Simulation summary

With r²SCAN, we obtain for orthorhombic SbO(AsO4) (space group P212121, No. 19) a shear modulus of 46 GPa and a Young's modulus of 112 GPa.
Calculations on monoclinic Pd6Ag3Te (space group P21/m, No. 11) with r²SCAN (remark: without scattering by electrons; metallic, and in good metals electrons carry most of the heat; the lattice part leaves out scattering by electrons, so may be too high) yield a lattice thermal conductivity along a at 300 K by the Boltzmann equation in r2SCAN of 1.25 W/(m K), a lattice thermal conductivity along b at 300 K by the Boltzmann equation in r2SCAN of 1.62 W/(m K), a lattice thermal conductivity along c at 300 K by the Boltzmann equation in r2SCAN of 1.33 W/(m K), a mean lattice thermal conductivity with one isotope of each element at 300 K by the Boltzmann equation in r2SCAN of 1.41 W/(m K) and a lattice thermal conductivity in its best direction at 300 K by the Boltzmann equation in r2SCAN of 1.62 W/(m K).